Relaxed structures from a DFT study of Na on Zn's site at the threading edge (a-type) dislocation in ZnO (P63mc)

They can include metastable forms and reference structures, such as a clean host or a free molecule. Learned potentials proposed many of the starting structures, and made any amorphous part.

The defect in the perfect supercell (NaO336Zn335, net moment 1 μB), relaxed in r2SCAN:
672
Lattice="17.7938 -19.6126 0 21.0291 19.6126 0 0 0 10.4225" pbc="T T T"
O 16.172 -14.931 1.951
O 19.416 -14.931 1.951
O 22.654 -14.939 1.959
O 11.319 -12.139 1.967
O 14.549 -12.133 1.965
O 17.794 -12.136 1.953
O 21.038 -12.133 1.965
O 24.269 -12.139 1.967
O 9.703 -9.338 1.969
O 12.937 -9.335 1.968
O 16.175 -9.338 1.965
O 19.413 -9.338 1.965
O 22.651 -9.335 1.969
O 25.884 -9.338 1.97
O 8.087 -6.538 1.969
O 11.322 -6.536 1.969
O 14.558 -6.537 1.969
O 17.794 -6.538 1.968
O 21.03 -6.537 1.969
O 24.266 -6.536 1.97
O 27.5 -6.537 1.97
O 30.735 -6.538 1.969
O 6.472 -3.738 1.965
O 9.706 -3.736 1.968
O 12.941 -3.736 1.969
O 16.177 -3.737 1.97
O 19.411 -3.737 1.97
O 22.646 -3.736 1.97
O 25.882 -3.736 1.97
O 29.116 -3.736 1.968
O 32.351 -3.738 1.966
O 1.626 -0.942 1.951
O 4.859 -0.937 1.953
O 8.092 -0.934 1.965
O 11.326 -0.934 1.968
O 14.56 -0.935 1.97
O 17.794 -0.935 1.97
O 21.028 -0.935 1.971
O 24.263 -0.935 1.97
O 27.497 -0.934 1.969
O 30.731 -0.934 1.965
O 33.964 -0.937 1.953
O 37.196 -0.943 1.952
O 3.249 1.866 1.952
O 6.485 1.872 1.965
O 9.714 1.869 1.968
O 12.945 1.868 1.97
O 16.178 1.867 1.971
O 19.411 1.867 1.971
O 22.645 1.867 1.971
O 25.877 1.868 1.97
O 29.109 1.869 1.968
O 32.338 1.871 1.965
O 35.574 1.866 1.951
O 8.094 4.672 1.967
O 11.327 4.67 1.97
O 14.561 4.669 1.971
O 17.794 4.669 1.971
O 21.028 4.669 1.971
O 24.262 4.669 1.971
O 27.495 4.67 1.97
O 30.729 4.672 1.967
O 33.962 4.673 1.959
O 9.709 7.473 1.969
O 12.943 7.471 1.97
O 16.177 7.471 1.971
O 19.411 7.47 1.971
O 22.645 7.471 1.971
O 25.879 7.471 1.97
O 29.113 7.472 1.969
O 11.325 10.274 1.97
O 14.559 10.271 1.97
O 17.794 10.271 1.97
O 21.028 10.271 1.97
O 24.263 10.272 1.97
O 27.498 10.272 1.97
O 16.175 13.07 1.969
O 19.411 13.072 1.968
O 22.646 13.072 1.968
O 25.883 13.07 1.969
O 17.791 15.865 1.966
O 21.029 15.871 1.959
O 24.267 15.866 1.965
O 17.793 -17.744 2.152
Zn 14.563 -15.88 2.565
Zn 17.794 -15.875 2.583
Zn 21.025 -15.879 2.565
Zn 12.938 -13.077 2.592
Zn 16.174 -13.071 2.577
Zn 19.413 -13.071 2.577
Zn 22.649 -13.076 2.592
Zn 11.322 -10.273 2.595
Zn 14.556 -10.269 2.594
Zn 17.794 -10.275 2.589
Zn 21.031 -10.269 2.594
Zn 24.266 -10.273 2.596
Zn 27.501 -10.273 2.597
Zn 9.705 -7.471 2.596
Zn 12.94 -7.469 2.597
Zn 16.176 -7.472 2.595
Zn 19.412 -7.472 2.595
Zn 22.648 -7.469 2.597
Zn 25.883 -7.471 2.597
Zn 29.118 -7.471 2.597
Zn 4.856 -4.673 2.594
Zn 8.088 -4.669 2.595
Zn 11.323 -4.668 2.596
Zn 14.559 -4.67 2.597
Zn 17.794 -4.671 2.597
Zn 21.029 -4.67 2.597
Zn 24.265 -4.669 2.598
Zn 27.5 -4.669 2.597
Zn 30.734 -4.669 2.595
Zn 3.239 -1.87 2.577
Zn 6.47 -1.867 2.588
Zn 9.706 -1.867 2.594
Zn 12.942 -1.868 2.597
Zn 16.177 -1.869 2.598
Zn 19.411 -1.869 2.598
Zn 22.646 -1.869 2.598
Zn 25.881 -1.868 2.597
Zn 29.116 -1.868 2.595
Zn 32.352 -1.867 2.589
Zn 35.583 -1.87 2.577
Zn 1.619 0.935 2.583
Zn 4.859 0.933 2.576
Zn 8.095 0.933 2.594
Zn 11.328 0.933 2.597
Zn 14.561 0.932 2.598
Zn 17.795 0.932 2.598
Zn 21.028 0.932 2.599
Zn 24.262 0.933 2.598
Zn 27.495 0.933 2.597
Zn 30.728 0.933 2.594
Zn 33.964 0.933 2.576
Zn 37.203 0.935 2.583
Zn 6.472 3.738 2.592
Zn 9.708 3.736 2.596
Zn 12.943 3.735 2.598
Zn 16.177 3.734 2.598
Zn 19.411 3.734 2.599
Zn 22.645 3.735 2.599
Zn 25.88 3.735 2.598
Zn 29.115 3.736 2.596
Zn 32.351 3.737 2.592
Zn 8.09 6.538 2.595
Zn 11.325 6.537 2.598
Zn 14.56 6.537 2.598
Zn 17.794 6.536 2.599
Zn 21.028 6.536 2.599
Zn 24.263 6.537 2.598
Zn 27.497 6.537 2.598
Zn 30.733 6.538 2.595
Zn 12.941 9.338 2.598
Zn 16.176 9.338 2.598
Zn 19.411 9.338 2.598
Zn 22.646 9.338 2.598
Zn 25.881 9.339 2.598
Zn 29.116 9.339 2.597
Zn 14.557 12.139 2.598
Zn 17.794 12.14 2.597
Zn 21.029 12.14 2.596
Zn 24.264 12.141 2.596
Zn 27.501 12.139 2.597
Zn 16.173 14.94 2.595
Zn 19.413 14.943 2.593
Zn 22.645 14.944 2.592
Zn 21.029 17.752 2.565
O 14.55 -15.871 4.545
O 21.038 -15.871 4.545
O 21.029 17.736 4.545
O 17.794 -15.852 4.58
O 12.937 -13.073 4.57
O 16.172 -13.062 4.556
O 19.415 -13.062 4.556
O 22.651 -13.073 4.57
O 11.321 -10.272 4.574
O 14.556 -10.268 4.572
O 17.794 -10.272 4.568
O 21.032 -10.268 4.572
O 24.267 -10.272 4.574
O 27.501 -10.273 4.576
O 9.705 -7.471 4.575
O 12.94 -7.469 4.574
O 16.176 -7.471 4.573
O 19.412 -7.471 4.573
O 22.648 -7.469 4.575
O 25.883 -7.471 4.576
O 29.118 -7.471 4.576
O 4.856 -4.674 4.572
O 8.088 -4.67 4.573
O 11.323 -4.669 4.574
O 14.559 -4.67 4.575
O 17.794 -4.671 4.575
O 21.029 -4.67 4.576
O 24.265 -4.669 4.576
O 27.5 -4.67 4.575
O 30.734 -4.67 4.573
O 3.244 -1.876 4.556
O 6.472 -1.868 4.568
O 9.707 -1.868 4.573
O 12.942 -1.869 4.575
O 16.177 -1.869 4.576
O 19.411 -1.869 4.576
O 22.646 -1.869 4.576
O 25.881 -1.868 4.575
O 29.116 -1.868 4.573
O 32.35 -1.869 4.568
O 35.578 -1.876 4.556
O 1.638 0.923 4.58
O 4.866 0.932 4.555
O 8.095 0.934 4.571
O 11.328 0.933 4.575
O 14.561 0.933 4.576
O 17.794 0.932 4.576
O 21.028 0.932 4.577
O 24.262 0.933 4.576
O 27.495 0.933 4.575
O 30.727 0.934 4.572
O 33.956 0.931 4.556
O 37.184 0.923 4.58
O 6.475 3.738 4.57
O 9.709 3.737 4.574
O 12.943 3.735 4.576
O 16.177 3.735 4.577
O 19.411 3.734 4.577
O 22.645 3.735 4.577
O 25.879 3.736 4.576
O 29.113 3.737 4.574
O 32.348 3.738 4.57
O 8.091 6.539 4.574
O 11.325 6.538 4.576
O 14.56 6.537 4.576
O 17.794 6.537 4.577
O 21.028 6.537 4.577
O 24.263 6.537 4.576
O 27.497 6.538 4.576
O 30.732 6.539 4.574
O 12.941 9.339 4.576
O 16.176 9.338 4.576
O 19.411 9.338 4.576
O 22.646 9.338 4.576
O 25.88 9.339 4.576
O 29.116 9.339 4.575
O 14.557 12.139 4.576
O 17.794 12.139 4.575
O 21.029 12.139 4.574
O 24.264 12.14 4.574
O 27.5 12.139 4.575
O 16.173 14.938 4.572
O 19.411 14.94 4.571
O 22.646 14.94 4.57
Zn 17.793 -17.744 5.149
Zn 16.167 -14.938 5.176
Zn 19.42 -14.937 5.176
Zn 22.645 -14.944 5.194
Zn 11.322 -12.141 5.2
Zn 14.557 -12.14 5.194
Zn 17.794 -12.146 5.192
Zn 21.03 -12.14 5.194
Zn 24.266 -12.141 5.2
Zn 9.704 -9.339 5.202
Zn 12.939 -9.338 5.201
Zn 16.177 -9.341 5.198
Zn 19.411 -9.341 5.198
Zn 22.649 -9.338 5.201
Zn 25.883 -9.339 5.203
Zn 8.087 -6.536 5.202
Zn 11.322 -6.536 5.202
Zn 14.559 -6.538 5.202
Zn 17.794 -6.539 5.201
Zn 21.029 -6.539 5.202
Zn 24.266 -6.537 5.203
Zn 27.501 -6.537 5.203
Zn 30.735 -6.536 5.202
Zn 6.47 -3.733 5.198
Zn 9.704 -3.735 5.201
Zn 12.941 -3.736 5.202
Zn 16.176 -3.737 5.203
Zn 19.411 -3.737 5.203
Zn 22.646 -3.736 5.203
Zn 25.883 -3.735 5.203
Zn 29.118 -3.735 5.201
Zn 32.353 -3.733 5.199
Zn 1.618 -0.943 5.176
Zn 4.85 -0.931 5.192
Zn 8.087 -0.934 5.198
Zn 11.323 -0.934 5.201
Zn 14.559 -0.935 5.203
Zn 17.794 -0.935 5.203
Zn 21.029 -0.935 5.204
Zn 24.264 -0.935 5.203
Zn 27.5 -0.934 5.202
Zn 30.736 -0.933 5.198
Zn 33.972 -0.931 5.192
Zn 37.204 -0.943 5.176
Zn 3.245 1.873 5.176
Zn 6.473 1.868 5.194
Zn 9.709 1.868 5.201
Zn 12.944 1.867 5.203
Zn 16.177 1.867 5.204
Zn 19.411 1.867 5.204
Zn 22.645 1.867 5.204
Zn 25.88 1.868 5.203
Zn 29.114 1.869 5.201
Zn 32.349 1.868 5.194
Zn 35.577 1.873 5.176
Zn 8.09 4.67 5.2
Zn 11.325 4.67 5.202
Zn 14.56 4.669 5.204
Zn 17.794 4.669 5.204
Zn 21.028 4.669 5.204
Zn 24.263 4.669 5.204
Zn 27.497 4.67 5.203
Zn 30.733 4.67 5.2
Zn 33.971 4.668 5.194
Zn 9.707 7.472 5.202
Zn 12.942 7.471 5.203
Zn 16.177 7.471 5.204
Zn 19.411 7.471 5.204
Zn 22.646 7.471 5.204
Zn 25.88 7.471 5.204
Zn 29.115 7.471 5.202
Zn 11.325 10.274 5.203
Zn 14.559 10.272 5.203
Zn 17.794 10.273 5.203
Zn 21.029 10.273 5.203
Zn 24.263 10.273 5.203
Zn 27.498 10.272 5.203
Zn 16.176 13.074 5.202
Zn 19.411 13.076 5.201
Zn 22.646 13.076 5.2
Zn 25.882 13.074 5.201
Zn 17.792 15.877 5.195
Zn 21.029 15.882 5.195
Zn 24.265 15.877 5.194
O 17.794 -17.743 7.149
O 16.155 -14.931 7.146
O 19.433 -14.931 7.146
O 1.617 -0.958 7.145
O 37.205 -0.957 7.146
O 3.257 1.881 7.146
O 35.566 1.881 7.146
O 22.653 -14.94 7.173
O 11.32 -12.139 7.178
O 14.554 -12.136 7.171
O 17.794 -12.143 7.171
O 21.033 -12.136 7.172
O 24.268 -12.139 7.178
O 9.704 -9.338 7.18
O 12.938 -9.336 7.178
O 16.176 -9.339 7.177
O 19.411 -9.339 7.177
O 22.65 -9.337 7.179
O 25.884 -9.338 7.181
O 8.087 -6.537 7.18
O 11.322 -6.536 7.18
O 14.559 -6.538 7.18
O 17.794 -6.538 7.18
O 21.029 -6.538 7.18
O 24.266 -6.537 7.181
O 27.5 -6.537 7.181
O 30.735 -6.537 7.18
O 6.471 -3.736 7.176
O 9.706 -3.735 7.179
O 12.941 -3.736 7.18
O 16.177 -3.737 7.181
O 19.411 -3.737 7.181
O 22.646 -3.737 7.181
O 25.882 -3.736 7.181
O 29.117 -3.736 7.179
O 32.352 -3.735 7.177
O 4.852 -0.933 7.17
O 8.089 -0.934 7.176
O 11.325 -0.935 7.18
O 14.56 -0.935 7.181
O 17.794 -0.935 7.182
O 21.029 -0.935 7.182
O 24.263 -0.935 7.181
O 27.498 -0.935 7.18
O 30.733 -0.935 7.176
O 33.97 -0.933 7.171
O 6.479 1.869 7.171
O 9.711 1.868 7.178
O 12.944 1.868 7.181
O 16.178 1.867 7.182
O 19.411 1.867 7.182
O 22.645 1.867 7.182
O 25.878 1.868 7.181
O 29.112 1.869 7.178
O 32.344 1.868 7.171
O 8.093 4.671 7.178
O 11.327 4.67 7.181
O 14.56 4.669 7.182
O 17.794 4.669 7.182
O 21.028 4.669 7.182
O 24.262 4.669 7.182
O 27.496 4.67 7.181
O 30.73 4.671 7.178
O 33.964 4.673 7.173
O 9.708 7.473 7.18
O 12.943 7.471 7.181
O 16.177 7.471 7.182
O 19.411 7.471 7.182
O 22.645 7.471 7.182
O 25.88 7.471 7.182
O 29.114 7.472 7.18
O 11.325 10.274 7.181
O 14.559 10.272 7.181
O 17.794 10.272 7.182
O 21.028 10.272 7.181
O 24.263 10.272 7.181
O 27.498 10.272 7.181
O 16.175 13.072 7.18
O 19.411 13.072 7.179
O 22.646 13.073 7.179
O 25.882 13.072 7.179
O 17.791 15.871 7.172
O 21.029 15.872 7.173
O 24.267 15.871 7.172
Zn 14.561 -15.879 7.799
Zn 17.794 -15.866 7.772
Zn 21.027 -15.879 7.799
Zn 12.941 -13.075 7.8
Zn 16.174 -13.081 7.802
Zn 19.413 -13.081 7.802
Zn 22.646 -13.075 7.8
Zn 11.322 -10.273 7.806
Zn 14.557 -10.273 7.803
Zn 17.794 -10.279 7.802
Zn 21.03 -10.273 7.803
Zn 24.265 -10.273 7.807
Zn 27.501 -10.273 7.808
Zn 9.705 -7.47 7.807
Zn 12.94 -7.47 7.807
Zn 16.176 -7.474 7.806
Zn 19.411 -7.474 7.807
Zn 22.648 -7.471 7.807
Zn 25.883 -7.471 7.808
Zn 29.118 -7.471 7.808
Zn 4.853 -4.669 7.803
Zn 8.087 -4.668 7.806
Zn 11.322 -4.668 7.807
Zn 14.559 -4.671 7.808
Zn 17.794 -4.672 7.808
Zn 21.029 -4.671 7.808
Zn 24.265 -4.669 7.808
Zn 27.5 -4.669 7.808
Zn 30.736 -4.668 7.807
Zn 3.23 -1.865 7.802
Zn 6.466 -1.864 7.802
Zn 9.704 -1.867 7.806
Zn 12.941 -1.869 7.808
Zn 16.177 -1.87 7.809
Zn 19.411 -1.869 7.809
Zn 22.646 -1.869 7.809
Zn 25.882 -1.868 7.808
Zn 29.118 -1.867 7.806
Zn 32.356 -1.864 7.802
Zn 35.592 -1.866 7.802
Zn 1.627 0.929 7.772
Zn 4.85 0.939 7.802
Zn 8.09 0.934 7.803
Zn 11.326 0.933 7.807
Zn 14.56 0.932 7.808
Zn 17.794 0.932 7.809
Zn 21.028 0.932 7.809
Zn 24.262 0.933 7.809
Zn 27.497 0.934 7.807
Zn 30.733 0.934 7.803
Zn 33.973 0.938 7.802
Zn 37.196 0.929 7.773
Zn 6.471 3.734 7.8
Zn 9.707 3.735 7.806
Zn 12.943 3.735 7.808
Zn 16.177 3.734 7.809
Zn 19.411 3.734 7.81
Zn 22.646 3.735 7.809
Zn 25.88 3.735 7.809
Zn 29.115 3.736 7.807
Zn 32.352 3.734 7.8
Zn 8.089 6.537 7.806
Zn 11.324 6.537 7.808
Zn 14.559 6.537 7.809
Zn 17.794 6.536 7.809
Zn 21.028 6.537 7.809
Zn 24.263 6.537 7.809
Zn 27.498 6.537 7.808
Zn 30.734 6.537 7.805
Zn 12.941 9.338 7.809
Zn 16.176 9.339 7.809
Zn 19.411 9.339 7.809
Zn 22.646 9.339 7.809
Zn 25.881 9.339 7.808
Zn 29.116 9.339 7.807
Zn 14.558 12.14 7.808
Zn 17.794 12.141 7.807
Zn 21.029 12.141 7.806
Zn 24.264 12.141 7.807
Zn 27.5 12.141 7.807
Zn 16.176 14.943 7.804
Zn 19.41 14.945 7.801
Zn 22.647 14.945 7.801
Zn 21.029 17.75 7.8
O 17.794 -15.663 9.688
O 1.8 0.831 9.688
O 37.023 0.83 9.69
O 14.547 -15.87 9.779
O 21.041 -15.87 9.779
O 12.929 -13.069 9.779
O 22.658 -13.069 9.779
O 16.151 -13.028 9.775
O 19.436 -13.028 9.775
O 11.319 -10.269 9.785
O 14.549 -10.255 9.781
O 17.794 -10.264 9.78
O 21.038 -10.256 9.781
O 24.269 -10.269 9.785
O 27.503 -10.272 9.786
O 9.705 -7.47 9.786
O 12.938 -7.464 9.785
O 16.176 -7.469 9.785
O 19.412 -7.469 9.785
O 22.65 -7.464 9.785
O 25.884 -7.47 9.787
O 29.117 -7.472 9.786
O 4.863 -4.686 9.781
O 8.09 -4.671 9.784
O 11.323 -4.667 9.785
O 14.559 -4.669 9.786
O 17.794 -4.67 9.786
O 21.029 -4.669 9.787
O 24.265 -4.668 9.787
O 27.499 -4.67 9.786
O 30.732 -4.672 9.785
O 3.263 -1.912 9.775
O 6.479 -1.872 9.779
O 9.71 -1.868 9.784
O 12.943 -1.869 9.786
O 16.177 -1.869 9.787
O 19.411 -1.869 9.787
O 22.645 -1.869 9.787
O 25.88 -1.868 9.786
O 29.113 -1.869 9.784
O 32.343 -1.872 9.78
O 35.559 -1.912 9.776
O 4.907 0.933 9.775
O 8.11 0.934 9.78
O 11.333 0.933 9.785
O 14.563 0.932 9.787
O 17.795 0.932 9.787
O 21.028 0.932 9.787
O 24.26 0.933 9.787
O 27.49 0.933 9.785
O 30.712 0.933 9.781
O 33.916 0.933 9.775
O 6.483 3.743 9.779
O 9.713 3.738 9.785
O 12.945 3.735 9.787
O 16.178 3.734 9.787
O 19.411 3.734 9.788
O 22.645 3.735 9.788
O 25.878 3.735 9.787
O 29.11 3.738 9.785
O 32.34 3.743 9.779
O 8.095 6.542 9.784
O 11.327 6.538 9.786
O 14.56 6.537 9.787
O 17.794 6.536 9.788
O 21.028 6.536 9.788
O 24.262 6.536 9.787
O 27.495 6.538 9.786
O 30.727 6.541 9.784
O 12.941 9.337 9.787
O 16.176 9.337 9.787
O 19.411 9.336 9.787
O 22.646 9.336 9.787
O 25.88 9.338 9.787
O 29.115 9.339 9.786
O 14.554 12.135 9.786
O 17.793 12.136 9.786
O 21.029 12.134 9.785
O 24.264 12.136 9.786
O 27.503 12.136 9.785
O 16.165 14.926 9.782
O 19.411 14.931 9.78
O 22.646 14.931 9.78
O 21.029 17.733 9.779
Na 17.794 -17.743 10.37
Zn 16.176 -14.919 10.386
Zn 19.412 -14.92 10.385
Zn 22.652 -14.941 10.402
Zn 11.316 -12.139 10.411
Zn 14.539 -12.123 10.409
Zn 17.793 -12.144 10.393
Zn 21.048 -12.124 10.409
Zn 24.272 -12.138 10.411
Zn 9.702 -9.338 10.413
Zn 12.933 -9.331 10.413
Zn 16.175 -9.34 10.409
Zn 19.412 -9.34 10.409
Zn 22.655 -9.331 10.413
Zn 25.886 -9.337 10.414
Zn 8.087 -6.537 10.413
Zn 11.32 -6.534 10.413
Zn 14.558 -6.537 10.413
Zn 17.794 -6.538 10.412
Zn 21.03 -6.537 10.413
Zn 24.268 -6.534 10.414
Zn 27.501 -6.536 10.414
Zn 30.735 -6.537 10.413
Zn 6.47 -3.735 10.408
Zn 9.705 -3.734 10.412
Zn 12.941 -3.736 10.413
Zn 16.177 -3.737 10.414
Zn 19.411 -3.737 10.414
Zn 22.647 -3.736 10.414
Zn 25.883 -3.735 10.414
Zn 29.117 -3.735 10.412
Zn 32.352 -3.735 10.409
Zn 1.639 -0.943 10.386
Zn 4.851 -0.931 10.392
Zn 8.089 -0.932 10.408
Zn 11.325 -0.934 10.412
Zn 14.56 -0.935 10.414
Zn 17.794 -0.935 10.415
Zn 21.029 -0.935 10.415
Zn 24.263 -0.935 10.414
Zn 27.498 -0.934 10.413
Zn 30.733 -0.933 10.408
Zn 33.972 -0.931 10.393
Zn 37.184 -0.943 10.386
Zn 3.255 1.855 10.386
Zn 6.497 1.876 10.409
Zn 9.719 1.87 10.413
Zn 12.947 1.868 10.414
Zn 16.179 1.867 10.415
Zn 19.411 1.867 10.416
Zn 22.644 1.867 10.415
Zn 25.876 1.868 10.415
Zn 29.104 1.87 10.413
Zn 32.326 1.875 10.409
Zn 35.568 1.856 10.386
Zn 8.095 4.674 10.411
Zn 11.328 4.671 10.414
Zn 14.561 4.669 10.415
Zn 17.794 4.668 10.416
Zn 21.028 4.668 10.416
Zn 24.262 4.669 10.415
Zn 27.494 4.671 10.414
Zn 30.728 4.673 10.411
Zn 33.964 4.672 10.402
Zn 9.711 7.474 10.414
Zn 12.943 7.47 10.415
Zn 16.177 7.47 10.415
Zn 19.411 7.469 10.416
Zn 22.645 7.469 10.415
Zn 25.879 7.471 10.415
Zn 29.112 7.472 10.414
Zn 11.326 10.274 10.414
Zn 14.558 10.269 10.415
Zn 17.794 10.27 10.415
Zn 21.028 10.269 10.415
Zn 24.263 10.27 10.414
Zn 27.498 10.27 10.414
Zn 16.173 13.065 10.414
Zn 19.412 13.069 10.412
Zn 22.645 13.069 10.412
Zn 25.884 13.065 10.413
Zn 17.787 15.853 10.41
Zn 21.029 15.874 10.403
Zn 24.27 15.853 10.41
